Calculations on bis(ethylcyclopentadienyl)ruthenium adsorbed on a full inhibitor layer of methanesulfonic acid (bound by MeSO3H + OH* → CH3SO3* + H2O; 0.7 per nm²) on methylated amorphous SiO2 with 2.8 Si-CH3/nm² and 1.4 OH/nm² (model of SiOCH) (in-plane cell area 1.45 nm²) with HSE06-D3(BJ)//r2SCAN+rVV10 (remark: not checked against measurements; one patch of a glass that a learned potential made; the slab may have a lower form) yield an E_ads of the molecule (negative = bound) of -0.77 eV.